Calculated properties

| compound | symmetry | experiment | functional | remark | result |
|---|---|---|---|---|---|
| KS$_{2}$Tm | R$\bar{3}$m, no. 166 | - | HSE | 4f levels left out | calculated smallest valence-to-conduction band separation at the same k-point 4.20 eV |
| TlAlF4 | I4/mcm | - | HSE | - | calculated smallest valence-to-conduction band separation at the same k-point 5.39 eV |
| CuGaI$_{4}$ | I$\bar{4}$2m, no. 121 | - | HSE | - | calculated smallest valence-to-conduction band separation at the same k-point 2.67 eV |
| ZnIn2Cl4 | P21 | - | GGA-PBE | - | calculated smallest valence-to-conduction band separation at the same k-point 3.26 eV |
| MgO$_{6}$V$_{2}$ | I4/mmm, no. 139 | - | r²SCAN | - | calculated smallest valence-to-conduction band separation at the same k-point 3.39 eV |
| NaOH·4H$_{2}$O | Imm2, no. 44 | - | r2SCAN+rVV10 | - | calculated smallest valence-to-conduction band separation at the same k-point 4.59 eV |
| NbI3 | P63/mcm | - | HSE | - | calculated smallest valence-to-conduction band separation at the same k-point 1.21 eV; theoretical density 4.27 g/cm³ |
| AgNaSe | F$\bar{4}$3m, no. 216 | - | HSE | - | calculated smallest valence-to-conduction band separation at the same k-point 1.07 eV |
| BiCl$_{6}$Lu | P312, no. 149 | - | HSE | - | calculated smallest valence-to-conduction band separation at the same k-point 5.23 eV; theoretical density 3.41 g/cm³; decomposition energy (negative if stable) -2 meV/atom |
| BMg$_{4}$N$_{4}$Na | R$\bar{3}$m, no. 166 | - | HSE | - | calculated smallest valence-to-conduction band separation at the same k-point 2.02 eV |
| GaNa$_{3}$P$_{2}$ | Ibam, no. 72 | - | HSE | - | calculated smallest valence-to-conduction band separation at the same k-point 1.98 eV |
| NO$_{2}$ | R3m, no. 160 | - | HSE | - | calculated smallest valence-to-conduction band separation at the same k-point 2.71 eV |
| CsAgTe | P63/mmc | - | r²SCAN | - | calculated smallest valence-to-conduction band separation at the same k-point 0.97 eV |
| BrHgNaO | Pmma, no. 51 | - | GGA-PBE | - | calculated smallest valence-to-conduction band separation at the same k-point 1.95 eV |
| Br$_{6}$HfRa | R$\bar{3}$, no. 148 | - | HSE | - | calculated smallest valence-to-conduction band separation at the same k-point 4.52 eV |
| BaMg$_{3}$Te$_{4}$ | I$\bar{4}$2m, no. 121 | - | HSE | - | calculated smallest valence-to-conduction band separation at the same k-point 1.95 eV |
| MnRbSbSe$_{3}$ | Cmc2$_{1}$, no. 36 | - | HSE | - | calculated smallest valence-to-conduction band separation at the same k-point 1.26 eV |
| CsClO3 | R3m | density = 3.57 g/cm³ (hexagonal, 298 K) | r2SCAN0 | - | calculated smallest valence-to-conduction band separation at the same k-point 8.23 eV; theoretical density 3.71 g/cm³; decomposition energy (negative if stable) 152 meV/atom |
| Ba$_{3}$O$_{12}$Os$_{2}$Zr$_{2}$ | P$\bar{4}$m2, no. 115 | - | r²SCAN | - | calculated smallest valence-to-conduction band separation at the same k-point 0.29 eV |
| Ba2H3PO4(HPO3)2 | P1 | - | HSE | - | calculated smallest valence-to-conduction band separation at the same k-point 7.52 eV |
| CrO$_{4}$V | Pnma, no. 62 | - | r2SCAN+U | - | calculated smallest valence-to-conduction band separation at the same k-point 2.56 eV |
| Fe$_{2}$NbO$_{6}$Sc | P1, no. 1 | - | r2SCAN+U | - | calculated smallest valence-to-conduction band separation at the same k-point 2.08 eV |
| Au$_{3}$S$_{2}$Tl | P$\bar{3}$m1, no. 164 | - | HSE | - | calculated smallest valence-to-conduction band separation at the same k-point 2.01 eV |
| AlCaGeH | P4/nmm, no. 129 | - | HSE | - | calculated smallest valence-to-conduction band separation at the same k-point 0.17 eV |